Computed values

Within MS-B86bl, MgLa2Zn (space group Fm-3m) is found to have a DOS within ~0.4 eV of EF of 0.931 states/eV per atom. A substitutional lead impurity at the molybdenum site (next to 4 Nb and 4 Ta) in ordered Ta0.25Nb0.75Mo (space group Pmmm) (1 of 16 replaced) was studied in OFR2, where its DOS within ~0.4 eV of EF equals 0.703 states/eV per atom. A neutral vacant palladium site (site 1 of 5) in VCrPd14 (space group P4/mmm) (32-atom host supercell) was studied in TASK, where its DOS within ~0.4 eV of EF equals 1.116 states/eV per atom, its spin polarisation of the electronic states near the Fermi level equals 38.45 %, its total spin moment per cell equals 7.151 μB and its maximum atom-resolved spin moment equals 3.690 μB. TaVPt4Ni2 (space group C222) was studied in PBEsol, where its DOS within ~0.4 eV of EF equals 0.742 states/eV per atom, its spin polarisation of the electronic states near the Fermi level equals 7.78 %, its maximum atom-resolved spin moment equals 0.416 μB and its excess enthalpy over a mechanical mixture of I-4m2 TaPt2Ni and I-4m2 VPt2Ni equals 7.008 meV/atom. Within HSE06, a neutral Os vacancy in PbOsO3 (space group I41/amd) (40-atom cell) is found to have a DOS within ~0.4 eV of EF of 0.432 states/eV per atom. A substitutional lead impurity at the aluminum site (9-fold site) in La3Cu2Al3 (space group P21/m) (1 of 12 replaced) was studied in SOGGA, where its DOS within ~0.4 eV of EF equals 0.812 states/eV per atom. Within r2SCAN, W3ReS4Se4 (space group Pmm2) is found to have a DOS within ~0.4 eV of EF of 0.186 states/eV per atom, a spin polarisation of the electronic states near the Fermi level of 11.10 % and a maximum atom-resolved spin moment of 0.354 μB. A substitutional iodine impurity at the chlorine site in strontium copper oxychloride (space group I4/mmm) (1 of 10 replaced) was studied in r²SCAN+SOC, where its DOS within ~0.4 eV of EF equals 0.126 states/eV per atom. Cu3NiSe4 (space group P-43m) was studied in revTPSS, where its DOS within ~0.4 eV of EF equals 0.828 states/eV per atom. Within LAK, Sr2CaAu (space group Cmcm) is found to have a DOS within ~0.4 eV of EF of 0.881 states/eV per atom. ordered Hf0.5Ti1.5MoC2N (space group C2) was studied in HSE06, where its DOS within ~0.4 eV of EF equals 0.258 states/eV per atom. A neutral scandium antisite on the nickel site in MgSc2Ni (space group P4/mmm) (32-atom host supercell) was studied in PBEsol, where its DOS within ~0.4 eV of EF equals 0.930 states/eV per atom. Mn2Al (space group I4/mmm) was studied in SCAN+rVV10, where its DOS within ~0.4 eV of EF equals 0.799 states/eV per atom. ScNi4Cu (space group F-43m) was studied in LDA, where its DOS within ~0.4 eV of EF equals 0.975 states/eV per atom. Within MS-B86bl, Sr2Pd4SnSb3 (space group P-4m2) is found to have a DOS within ~0.4 eV of EF of 0.472 states/eV per atom. A neutral palladium antisite on the indium site in PdCu2In (space group P4/mmm) (32-atom host supercell) was studied in rev-vdW-DF2, where its DOS within ~0.4 eV of EF equals 0.335 states/eV per atom. P substituting for N (site 3 of 8) in Ta2WMo5N8 (space group P3m1) (12.5% P) was studied in vdW-DF3-opt2, where its DOS within ~0.4 eV of EF equals 0.414 states/eV per atom. Within vdW-DF2, a substitutional sulfur impurity at the nitrogen site (next to 6 V) in ZrTi2V2N5 (space group R-3m) (1 of 20 replaced) (remark: doubtful: the cells may be in different spin or electronic states, so their differences needn't come from the stated change) is found to have a DOS within ~0.4 eV of EF of 0.490 states/eV per atom. Within r²SCAN+D3(BJ)-ATM, HfWTi2O8 (space group Cmmm) is found to have a DOS within ~0.4 eV of EF of 0.536 states/eV per atom. Within PBEsol, a neutral vacant scandium site in Sc2Pt2In (space group P4/mbm) (30-atom host supercell) is found to have a DOS within ~0.4 eV of EF of 0.620 states/eV per atom. A substitutional antimony impurity at the silicon site (next to 1 Mo, 5 Si and 4 W) in TaW2Mo2Si10 (space group I4/mmm) (10% Sb-doped) was studied in HSE03, where its DOS within ~0.4 eV of EF equals 0.209 states/eV per atom. Ba4CoNi3Ga8 (space group Cm) was studied in r2SCAN, where its DOS within ~0.4 eV of EF equals 0.607 states/eV per atom and its excess enthalpy over a mechanical mixture of Cmcm BaNiGa2 and Cmcm BaCoGa2 equals -0.718 meV/atom. A neutral Ti-on-Hf antisite in HfTiSi4 (space group F222) (36-atom cell) was studied in PBEsol, where its DOS within ~0.4 eV of EF equals 0.355 states/eV per atom. Within LDA, a substitutional lead impurity at the indium site (site 3 of 3) in Au2In3Sb (space group P-4m2) (16.7% Pb-doped) is found to have a DOS within ~0.4 eV of EF of 0.381 states/eV per atom.